Computed values

- monoclinic Sr-Pd-Bi compound Sr2Pd2Bi3 (#12): WC (remark: doubtful: it includes the strain energy of another functional's geometry) formation energy per atom -0.6 eV/atom
- tetragonal Hf-Co-Ga compound HfCo4Ga3 (#123), Sc_Hf, 1 in 4: DFT (r2SCAN) substitution energy E_sub 0.0 eV